r²SCAN run on LiInSeS [No. 25] finished: average electron effective mass = 0.23 m₀